Calculated properties

Compound  Space group  Theory  Lowest zone-centre optic mode frequency (negative when imaginary) [cm^-1]
HfFeIrAl  F-43m  MACE-MPA-0 (machine-learned potential)  156.1
hexagonal WMoTiC₃  P6̄  DFT (r2SCAN)  154.2